Simulation summary

Cs$_3$NbO$_2$S$_2$ [Imm2] by DFT (PBEsol) → electron effective mass m* 0.61 m₀